Calculated properties

When Cr3B4 in Immm (under uniaxial strain of -1.6% in the [001] direction) is calculated with r2SCAN, the density of states within about 0.2 eV of the Fermi level is 0.622 states/eV per atom, the energy relative to the unstrained cell is 3.882 meV/atom and the uniaxial stress, positive in tension is -9.619 GPa.
We ran HSE12s on orthorhombic CrB (+1.5% shear deformation between [001] and [010]) and found that its density of states within about 0.2 eV of the Fermi level is 0.421 states/eV per atom, its mean Fermi velocity is 4.932 10⁵ m/s, its energy relative to the unstrained cell is 1.320 meV/atom and its shear stress is 3.602 GPa.
We ran AM05 on MnFe4Ni3 in Pmm2 (remark: doubtful) and found that its density of states within about 0.2 eV of the Fermi level is 1.152 states/eV per atom, its spin polarisation near the Fermi level is -7.47 % and its largest spin moment on one atom is 2.583 μB.
We ran LDA on CaAg2Sn2 in I4/mmm and found that its density of states within about 0.2 eV of the Fermi level is 0.356 states/eV per atom.
When A15 V3Au is calculated with LDA, the density of states within about 0.2 eV of the Fermi level is 1.805 states/eV per atom.
When Mg2Y3 in P4/mmm (at a pressure of 3 GPa) is calculated with r2SCAN, the density of states within about 0.2 eV of the Fermi level is 1.204 states/eV per atom.
When PbSr2RhO5 in Immm is calculated with r2SCAN (remark: doubtful: the average over energy may be far from the value at the Fermi level itself, and can even change the other way), the density of states within about 0.2 eV of the Fermi level is 0.358 states/eV per atom.
When SrPdPO6 in P312 is calculated with PBEsol (remark: doubtful: the average over energy may be far from the value at the Fermi level itself, and can even change the other way), the density of states within about 0.2 eV of the Fermi level is 0.602 states/eV per atom.
When NaCl-type InP is calculated with r2SCAN, the density of states within about 0.2 eV of the Fermi level is 0.508 states/eV per atom and the mean Fermi velocity is 6.988 10⁵ m/s.
We ran PBEsol on Ba4AgAu2Bi in R-3m (on the lattice of Ca4AgAu2Bi) and found that its density of states within about 0.2 eV of the Fermi level is 0.424 states/eV per atom.
When Y2Li2In in P4/mbm is calculated with r2SCAN (remark: doubtful), the density of states within about 0.2 eV of the Fermi level is 0.920 states/eV per atom.
We ran LDA (VWN) on V3Cr2C2N3 in R3m and found that its density of states within about 0.2 eV of the Fermi level is 0.878 states/eV per atom, its spin polarisation near the Fermi level is 27.13 % and its largest spin moment on one atom is 2.066 μB.
When FePtNi4 in C2/m (+3.6% shear strain between [001] and [010]) is calculated with PBEsol, the density of states within about 0.2 eV of the Fermi level is 0.846 states/eV per atom, the spin polarisation near the Fermi level is -55.81 %, the largest spin moment on one atom is 2.817 μB, the energy relative to the unstrained cell is 6.696 meV/atom and the shear stress is 5.220 GPa.
We ran r2SCAN+rVV10 on NbWMoS6 in Cm (same cell size and shape as NbWMoSe6) and found that its density of states within about 0.2 eV of the Fermi level is 0.243 states/eV per atom.
When V2C in P-3m1 is calculated with TPSS, the density of states within about 0.2 eV of the Fermi level is 0.476 states/eV per atom.
When Fe2O3 (α, R-3c) at ambient pressure is measured, the ordered moment is 4.9 μB (for Fe). We ran PBEsol on α-Fe2O3 (at a pressure of 2.5 GPa) and found that its density of states within about 0.2 eV of the Fermi level is 0.781 states/eV per atom, its spin polarisation near the Fermi level is -98.94 % and its largest spin moment on one atom is 0.937 μB.